ordered Ba0.75Sr0.25Cl2 (Pm-3m) was studied in HSE06 hybrid DFT, where its theoretical band gap equals 6.3 eV.
Within HSE06 hybrid DFT, Al5PtWTi (Pmm2) is found to have a theoretical band gap of 0.0 eV.